Calculated properties

antiperovskite Mn<sub>3</sub>IrN (space group Pm-3m) by r²SCAN -> d ln μ/d ln V of the magnetic moment μ 0.77, modulus of hydrostatic compression 175 GPa